crystal	space group	system	theory	result
La2ZrO5	C2/c	-	r2SCAN	magnetization M 0.00 μB/atom
Bi14MoO24	P1, #1	N_i defect	r²SCAN, against HSE06's band edges	donor CTL below the CB minimum 1.93 eV; defect acceptor level above the valence band edge 1.87 eV; ionisation energy of the defect's deepest level with respect to the closer band edge 1.87 eV
Ba2CoSi2O7	P-421m, #113	-	HSE06	calculated bandgap 4.71 eV
Rb2KYF6	P21/c, #14	-	DD-r²SCANH with spin-orbit coupling	DD-r2SCANH minimum direct gap minus fundamental gap 0.05 eV
Ga8AsP7Se32	I222, #23	-	optB86b-vdW	magnetization M 0.00 μB/atom
AgCuMgSiTe4	I-4, #82	-	HSE06	calculated bandgap 1.51 eV
Ba2Ta2O7	Cmcm	-	HSE06	calculated bandgap 4.42 eV
Mn3Pt5	Cmmm, #65	-	r2SCAN	formation energy from the elements -0.64 eV per atom